{"compound": "Bi2MgInO6", "space_group": "R3", "method": "r2SCAN", "elastic constant (C15) [GPa]": -2.1}